Computed values

ordered Hf0.5Ti0.5O2 (space group I4_1md); DFT (PBE); lattice parameter along the a axis: 6.738 Å; c: 6.199 Å; theoretical density: 6.852 g/cc; average distance from each atom to its closest neighbor: 1.982 Å; vs experimental value: Hf0.5Ti0.5O2 (Pbcn): density 7.21 g/cm³
ordered Sn0.1Si0.4Ge0.5 (space group I-4), +0.8% strain applied along the [001] axis; r2SCAN meta-GGA; strain averaged over the two transverse directions: -0.210 %